We ran RPBE//rev-vdW-DF2 on the reaction Mo(PhEt)2* → Mo(cyclo[C(CHCH3)CHCHCHCHCH])(PhEt)* + H* on Mo(321) precovered with 0.6 PhEt per nm² (1.67 nm² cell, PhEt: ethylbenzene) (remark: any barrier to entering the layer is left out) and found that its energy of the transition state relative to the gas-phase reactant is -1.43 eV.
When the reaction TiCpCl3* → TiCpCl2* + Cl* on Si-terminated C54-TiSi2(111) precovered with 3.3 (Cp) per nm² (A = 1.82 nm²) is calculated with RPBE//rev-vdW-DF2 (remark: only an estimate, as no saddle converged), the energy of the transition state relative to the gas-phase reactant is 1.35 eV.
When HCHO(ads) → CH2(ads) + O(ads) on MeCp-covered Ir(111) (1.9 MeCp/nm²) (A = 1.61 nm²) is calculated with RPBE//rev-vdW-DF2 (remark: any barrier to entering the layer is left out), the energy of the transition state relative to the gas-phase reactant is 0.97 eV.
We ran RPBE//rev-vdW-DF2 on the reaction (CH3)2NNH2* → CH3N(CH2)NH2* + H* on Ru(0001) precovered with 1.9 (Cp) per nm² (1.59 nm² cell) (remark: any barrier to entering the layer is left out) and found that its energy of the transition state relative to the gas-phase reactant is 1.01 eV.
When the reaction CoH(PF3)4* → CoH(PF3)3* + PF3* on Co/Si-terminated CoSi(100) precovered with 2.6 PF3 per nm² (A = 1.56 nm²) is calculated with optB88-vdW//rev-vdW-DF2 (remark: the same calculation in rev-vdW-DF2 missed its lab check on clean surfaces' barriers; any barrier to entering the layer is left out; an earlier saddle may be higher), the energy of the transition state relative to the gas-phase reactant is -1.08 eV.
We ran RPBE//rev-vdW-DF2 on the reaction Cu(hfac)(cod)* → Cu(CF3C(O)CC(CF3)O)(cod)* + H* on Al-terminated θ-CuAl2(001) precovered with 13.7 H per nm² (1.83 nm² cell, cod: 1,5-cyclooctadiene, hfac: hexafluoroacetylacetonate) (remark: the surface itself rearranges; the layer rearranges into a higher form than its reference, and a lower one may exist; may include a further rebuilding of the surface) and found that its energy of the transition state relative to the gas-phase reactant is 3.21 eV.
We ran RPBE//rev-vdW-DF2 on CH3OH(ads) → CH2OH(ads) + H(ads) on Rh(211) at a Cl precoverage of 5.6 nm⁻² (A = 1.07 nm²) (remark: the barrier may be too high, as the path starts above the reactants' lowest state; any barrier to entering the layer is left out) and found that its energy of the transition state relative to the gas-phase reactant is 0.95 eV.
We ran RPBE//rev-vdW-DF2 on the reaction Co(CH2CHCH2)(CO)3* → Co(CH2CHCH2)(CO)2* + CO* on Si-terminated CoSi2(111) precovered with 6.1 CH2CHCH2 per nm² (1.49 nm² cell) (remark: the surface itself rearranges; a lower path may have been missed) and found that its energy of the transition state relative to the gas-phase reactant is 1.30 eV.
When the reaction Si2H6* → SiH3SiH2* + H* on Ni-terminated δ-Ni2Si(100) (axes b < a < c) precovered with 5.7 Cl per nm² (1.05 nm² cell) is calculated with r2SCAN+rVV10//rev-vdW-DF2 (remark: the same calculation in rev-vdW-DF2 missed its lab check on clean surfaces' barriers; the barrier may be too high, as the path starts above the reactants' lowest state; the saddle has no imaginary mode on a rigid slab), the energy of the transition state relative to the gas-phase reactant is -1.48 eV and the energy of the transition state less that on the clean surface, both relative to the gas is 1.96 eV.
We ran r2SCAN+rVV10//rev-vdW-DF2 on dissociation of adsorbed WF6 into WF5* and F* on Si-terminated WSi2(112) (tetragonal phase) bearing 3.2 N(CH3)2 per nm² (A = 1.24 nm²) (remark: the same calculation in rev-vdW-DF2 missed its lab check on clean surfaces' barriers; any barrier to entering the layer is left out) and found that its energy of the transition state relative to the gas-phase reactant is -1.06 eV.
We ran r2SCAN+rVV10//rev-vdW-DF2 on the reaction Al(C2H5)3* → Al(C2H5)2* + C2H5* on Al-terminated γ-TiAl(110) precovered with 2.9 CH3CH(CH3)O per nm² (A = 1.37 nm²) (remark: the same calculation in rev-vdW-DF2 missed its lab check on clean surfaces' barriers; the saddle has no imaginary mode on a rigid slab; any barrier to entering the layer is left out; the slab's lower magnetic state isn't used) and found that its energy of the transition state relative to the gas-phase reactant is -1.08 eV.